Simulation summary

| crystal | symmetry | system | method | average electron effective mass [m_0] |
|---|---|---|---|---|
| Y3LuS4Te2 | P-1 | P-1 order with 43% unlike pairs | r²SCAN | 0.41 |